{"compound": "MnPt5", "space_group": "Cmmm, no. 65", "system": "(010) surface plane, 11.7 Å thin film", "method": "HSE06 hybrid DFT", "calculated band gap [eV]": 0.00}
{"compound": "ordered ScAs0.5Sb0.5", "space_group": "P4/mmm, no. 123", "system": "(110) surface plane, 8.4 Å thin film", "method": "r2SCAN meta-GGA", "surface energy per unit area [J/m²]": 0.60}
{"compound": "Cs2VF4", "space_group": "I4/mmm, no. 139", "method": "DFT (PBEsol)", "remark": "not the ground state", "heat of formation [eV/atom]": -2.63}
{"compound": "AcZnAsO", "space_group": "P4/nmm, no. 129", "method": "MACE-MPA-0 (machine-learned potential)", "heat of formation [eV/atom]": -1.94}
{"compound": "Au6GeBi2", "space_group": "P-3m1, no. 164", "system": "(10-10) surface plane, 10.1 Å thin film", "method": "HSE06 hybrid DFT", "electronic density of states near the Fermi level (within about 0.2 eV) [states/eV per atom]": 0.283}
{"compound": "Ag4TeSe5", "space_group": "I4/m", "system": "(110) surface, 12.3 Å film", "method": "r2SCAN meta-GGA", "surface energy per unit area [J/m²]": 0.41}
{"compound": "Pb2O3", "space_group": "Pnma, no. 62", "system": "(001) surface plane, 11.7 Å thin film", "method": "WC", "remark": "doubtful: the cells may differ in a second way, such as a distortion that only some of them made, so their differences needn't come from the stated change", "ionization energy [eV]": 5.00}
{"compound": "Cu3Ge", "space_group": "P63/mmc, no. 194", "system": "substitutional Ag on the Cu site, site fraction 1/18", "method": "HSEsol", "electronic density of states near the Fermi level (within about 0.4 eV) [states/eV per atom]": 0.212}
{"compound": "NaAlSe2", "space_group": "C2/c, no. 15", "method": "r2SCAN meta-GGA", "lattice parameter a [angstrom]": 8.721, "b [angstrom]": 9.178, "c [angstrom]": 6.239}
{"compound": "HfPd2Cu", "space_group": "I4/mmm", "system": "(100) surface, 3.9 Å film", "method": "HSE06 hybrid DFT", "remark": "doubtful: it includes the strain energy of another functional's geometry", "surface energy per unit area [J/m²]": 1.96}
{"compound": "orthorhombic PbCl2", "system": "substitutional Tl on the Pb site, site fraction 1/8", "method": "r2SCAN meta-GGA", "lattice parameter a [angstrom]": 7.704, "b [angstrom]": 4.551, "c [angstrom]": 9.122, "doped-site bond distance d_avg, averaged over the 7 nearest neighbours [angstrom]": 2.972, "relative variation of the volume per atom [%]": -0.295}
{"compound": "Ta4MoS3Se7", "space_group": "R3m, no. 160", "system": "neutral Se vacancy (site 6 of 7), supercell size: 45 atoms, reference: pure elements", "method": "r2SCAN+D3(BJ)", "defect formation energy [eV]": 2.81}
{"compound": "SrAu2P", "space_group": "I-4m2, no. 119", "method": "SevenNet-0 (machine-learned potential)", "remark": "without LO-TO splitting", "ω_max(Γ) [cm^-1]": 284}
{"compound": "ordered BaIn2.5Ga1.5", "space_group": "P-4m2, no. 115", "system": "neutral interstitial Ga, supercell size: 30 atoms, reference: pure elements", "method": "HSE06 hybrid DFT", "remark": "doubtful: it includes the strain energy of another functional's geometry", "defect formation energy [eV]": 1.77}
{"compound": "Li2CuAs", "space_group": "P-3m1, no. 164", "system": "neutral Cu vacancy, supercell size: 32 atoms, reference: pure elements", "method": "r2SCAN meta-GGA", "defect formation energy [eV]": 0.21}
{"compound": "Hf4BC3", "space_group": "Pm-3m, no. 221", "system": "neutral Hf vacancy (next to 2 B and 4 C), 32 atoms/cell", "method": "r2SCAN meta-GGA", "average outward displacement of the defect's nearest neighbors [angstrom]": 0.093, "largest atomic shift in the host crystal [angstrom]": 0.126}
{"compound": "ordered Ba0.5Ca0.5Te2", "space_group": "P4/nbm, no. 125", "system": "(100) surface plane, 10.3 Å thin film", "method": "HSE06 hybrid DFT", "ionization energy [eV]": 5.08}
{"compound": "MnAs2F12", "system": "neutral F vacancy (site 5 of 6) in a sheet, 45 atoms/cell", "method": "HSE06 hybrid DFT", "remark": "doubtful", "ionization energy [eV]": 8.12}
{"compound": "YbPd2Si", "system": "thin film exposing the (010) face, approx. thickness 10 Å, Ag instead of the outermost Pd", "method": "r2SCAN meta-GGA", "electron work function [eV]": 3.86}
{"compound": "Rb2ReI6", "space_group": "Fm-3m", "system": "(111) surface, 6.5 Å film", "method": "DFT-LDA", "remark": "not the ground state", "largest on-site spin moment [μB]": 1.951}
{"compound": "ScCuAg4", "space_group": "R3m, no. 160", "method": "PET-MAD-S 1.6 (machine-learned potential)", "bulk modulus B [GPa]": 91}
{"compound": "RuB", "space_group": "Immm, no. 71", "system": "(010) surface plane, 4.9 Å thin film", "method": "r2SCAN meta-GGA", "electronic density of states near the Fermi level (within about 0.2 eV) [states/eV per atom]": 0.701}
{"compound": "ScTa2Al4", "space_group": "I4/mmm, no. 139", "system": "substitutional Cd on the Sc site, site fraction 1/4", "method": "r2SCAN-L", "electronic density of states near the Fermi level (within about 0.4 eV) [states/eV per atom]": 0.456}
{"compound": "ReGaSi", "space_group": "P4/nmm, no. 129", "system": "substitutional Sn on the Ga site, site fraction 1/16", "method": "vdW-DF-C09", "calculated E_LUMO − E_HOMO [eV]": 0.000}